Calculated properties

formula & space group & case & theory & remark & result \\
\hline
Ti$_{11}$ReB$_{24}$ (titanium rhenium boride) & R-3m & (11-23) facet & r2SCAN & - & surface formation energy 3.48 J m⁻² \\
Sn$_3$NiAg$_8$Te$_4$S$_8$ & Cm & - & HSE06 & - & computed energy band gap 0.00 eV \\
CsAu$_3$Si$_2$ (cesium gold silicide) & Pmmn & - & r2SCAN & - & shear modulus G 25 GPa; E-modulus 66 GPa \\
CuC$_6$O$_4$N$_6$H$_4$ & P2$_1$/c & - & r2SCAN+rVV10 & - & shear modulus G 12 GPa; E-modulus 31 GPa \\
MgFe$_3$Cr$_8$O$_{16}$ (magnesium iron chromium oxide) & P-4m2 & (001) facet & r2SCAN & may be polar & surface formation energy 1.46 J m⁻² \\
Be$_7$RuGe$_8$As$_{16}$ & P1 & (01-1) facet & r2SCAN & perhaps lowered by a distortion & surface formation energy 0.78 J m⁻² \\
GaCdSbTe & R3m & (11-20) facet & the study of adsorption in HSE06 (starting from r2SCAN's structures) & - & adsorption energy E$_{ads}$ of CO calculated with the HSE06 hybrid functional -0.19 eV \\
Zr$_3$TiO$_8$ (zirconium titanium oxide) & I-42m & lead atom occupying a titanium lattice site (PbTi) & r2SCAN, against HSE06's band edges & - & defect donor level below the conduction band edge 4.32 eV; acceptor ionisation energy (E$_A$ − E$_V$) 3.40 eV; distance of the deepest charge transition level from the closer band edge 1.73 eV; defect emission peak energy 2.19 eV; classical capture barrier height in the configuration coordinate diagram 1.23 eV \\